{"compound": "wurtzite AlN", "space_group": "P63mc", "system": "Ca on Al's site next to Hf on Al's site, charge +1, spin 1/2, about C1 symmetry, nucleus: N with 4 Al at 1.85 to 1.90 Å, 2.78 Å from the atom with the most spin", "method": "DD-PBE0 on HSE06 geometries", "¹⁴N Fermi contact hyperfine constant [MHz]": 3.35, "nitrogen-14 anisotropic hyperfine parameter (A∥ − a)/2 [MHz]": 3.08, "C_Q(¹⁴N) [MHz]": 0.10, "Voronoi spin population of the atom [electrons]": 0.053}
{"compound": "wurtzite GaN", "system": "(Be_{Ga} + Fe_{Ga}) complex, charge -1, spin 5/2, about C1 symmetry, nucleus: N with 3 Ga at 1.94 to 1.95 Å and 1 Fe at 1.98 Å, 1.98 Å from the atom with the most spin", "method": "HSE", "¹⁴N Fermi contact hyperfine constant [MHz]": 5.10, "nitrogen-14 anisotropic hyperfine parameter (A∥ − a)/2 [MHz]": 0.96, "C_Q(¹⁴N) [MHz]": -0.81, "quadrupolar asymmetry parameter η_Q": 0.08, "Voronoi spin population of the atom [electrons]": 0.158, "local s-channel spin population (PAW-sphere projection) [electrons]": 0.010}